Si-I, complex formed by Au at a substitutional site and an O interstitial (Au_Si–Oᵢ), charge 0, spin 1/2, about Cs symmetry, nucleus: Si with 4 Si at 2.36 Å, 3.83 Å from the atom with the most spin, mean of 2 alike by HSE06 (remark: the isotropic part lacks core polarization) => weakest principal silicon-29 hyperfine coupling -18.3 MHz, middle principal silicon-29 HFC value by magnitude -19.0 MHz, ²⁹Si HF tensor principal value A_ii (largest in magnitude) -32.1 MHz